According to PBEsol ΔSCF on r2SCAN+rVV10 geometries, a surface Al atom (bonded to 4 O, and to N of the adsorbate; 1.2 Å below the adsorbate-free surface's top heavy atom) beside intact adsorbed pyridine on pristine surface of amorphous Al2O3 (coverage 0.90 per nm²) (remark: one small patch, and a learned potential made the glass; its calibration, in a metal, may not carry over; a bond of the surface opens) has an Al 2p3/2 binding energy (referenced to the vacuum level of the adsorbate-free surface, calibrated to one measured line) of 80.13 eV.
At the rev-vdW-DF2 with HSE06 band edges level, a Ge substitutional on Te (Ge(Te)) in rhombohedral Bi2Te3 (R-3m) (on the 6c site with 3 Bi + 2 Te neighbours at a mean 3.36 Å, with the pure elements as reservoirs) (remark: not checked against measurements) shows a ΔHf (EF = E_VBM + Eg/2) of 1.52 eV and a most stable charge state with the Fermi level at midgap of -2 e.